Computed values

Calculations on a substitutional Br impurity at a lattice site 3.8 Å beneath the (100) surface of Ir with r2SCAN+rVV10 on rescaled rev-vdW-DF2 geometries (remark: the same calculation in rev-vdW-DF2 missed its lab check on pure metals; the real surface reconstructs, unlike this one) yield a Br_Ir defect formation energy with chemical potentials fixed by gas-phase HBr minus ½ H2 for Br and the elemental solid for Ir of 5.24 eV.